Computed values

Crystal & Space group & Functional & Remark & Effective mass of electrons [m₀] \\
\hline
TlGaCl$_2$F$_4$ & C2/m, No. 12 & GGA-PBEsol & - & 0.64 \\
InGaAlSb$_3$ & Cmc2$_1$, No. 36 & r²SCAN & - & 0.14 \\
CdZnSi2As4 & I-4 & PBEsol+D3 & - & 0.08 \\
BaSWO$_6$ & P3, No. 143 & r²SCAN & - & 1.13 \\
Ba$_2$HFCl$_2$ & P$\bar{4}$m2, No. 115 & TPSS & - & 0.59 \\
Ca2VO3 & Immm & r²SCAN & doubtful & 1.45 \\
SrHfF6 & Fm-3m & r²SCAN & - & 0.66 \\
Cd$_4$MnSe$_2$Te$_3$ & Imm2, No. 44 & r2SCAN+rVV10 & not the ground state & 0.09 \\